DFT results

According to r²SCAN+rVV10, the (010) Y$_2$C$_2$Te surface in Cmcm has a surface energy of 1.19 J/m².